Simulation summary

crystal & space group & case & theory & remark & ⁵⁷Fe isotropic HFC constant [MHz] & anisotropic ⁵⁷Fe hyperfine coupling constant b (A∥ = a + 2b) [MHz] \\
\hline
alpha-quartz SiO2 & P3221 & Fe on Si's site, charge 0, spin 2, about C2 symmetry, nucleus: Fe with 4 O at 1.74 to 1.76 Å, part of the defect and with the most spin & r2SCAN on HSE06 geometries & transition-metal guests' couplings missed their lab check; the orbital term is left out, and may be large & -12.8 & 3.14 \\
diamond cubic Si & Fd-3m & Ga on Si's site next to interstitial Fe, charge 0, spin 3/2, about C3v symmetry, nucleus: Fe with 9 Si at 2.44 to 2.80 Å and 1 Ga at 2.49 Å, part of the defect and with the most spin & r2SCAN on HSE06 geometries & transition-metal guests' couplings missed their lab check; the orbital term is left out, and may be large & -10.0 & 2.62 \\